Simulation summary

1. F_i in amorphous Ga2O3, q = -1, fluoride, d(F–Ga) = 1.94 Å, 2.13 Å: r²SCAN (remark: a learned potential made the glass) maximum harmonic wavenumber ν̃_max of the defect atoms, host held fixed 416 cm-1, net Bader charge of that fluorine atom -0.81 e
2. encounter complex in the gas-phase formation of SiF(OH)(OSiH3)2 from HF and Si(O)(OSiH3)2, singlet; second reactant: a molecular model of a silanone, which is an Si=O; surface modeled: silica: ωB97M-V//ωB97X-D3(BJ) (remark: not checked against measurements) H_rel (298 K, separated reactants as zero) -56.4 kJ/mol
3. YF3(010) surface, reaction Y(acac)2* + F* + Sn(acac)2(g) → Y(acac)3* + SnF(acac)(g) at a top Y atom (originally bonded to 8 F), 1.66 nm² slab cell: rev-vdW-DF2//r2SCAN+rVV10 (remark: not checked against measurements; a state may be metastable) reaction energy of the ligand uptake step 0.39 eV
4. gaseous VEtCl3, name: trichloro(ethyl)vanadium: ωB97X-D3(BJ) zero point energy (ZPE) 1.870 eV
5. Gd-substituted wurtzite AlN (4.17% cation-site substitution), unstressed, disorder represented by a single Al46Gd2N48 quasirandom cell: r²SCAN (remark: the same calculation in r2SCAN+rVV10 missed its lab check) electronic dielectric constant in the basal plane 4.35, extraordinary component of the high-frequency dielectric tensor, E ∥ c 4.52
6. one Al solute atom at a top-plane substitutional site of the Ru(10-15) stepped surface: RPBE on rescaled rev-vdW-DF2 geometries (remark: the same calculation in rev-vdW-DF2 missed its lab check on pure metals) substitution energy of Al for Ru relative to bulk Al and bulk Ru -1.79 eV, energy of the impurity at this site relative to the same kind of site 3.9 Å deep (negative means more stable here) -1.01 eV
7. bare amorphous Al2O3, surface Al atom (bonded to 3 O, and to C of the adsorbate; 0.2 Å below the adsorbate-free surface's top heavy atom) beside reacted AlMe2Cl (split into C2H6Al (on Al and O) and Cl (on Al)), coverage 0.90 per nm²: r2SCAN+rVV10 (remark: one small patch, and a learned potential made the glass; other products may be lower) minimum bond distance r_min(Al–O) 1.68 angstrom, length of the longest aluminum–oxygen bond 1.78 angstrom, distance from surface Al to the bonded C atom of the adsorbate 2.18 angstrom
8. aqueous cleavage of the Si-H bond of Si(SiH3)3-H (a cluster model of silicon) by water (helped by ethylenediamine), plus 3 explicit H2O, etchant conc. 1 M, proceeding associatively: r2SCAN-D4/SMD//B3LYP-D4 (remark: this method missed its lab check) Δ‡G at 25 °C (greatest increase from the reactants or any preceding local minimum) 77.2 kJ/mol, log10 of the Eyring rate constant per bond (s⁻¹) at 25 °C and 1 M etchant -0.7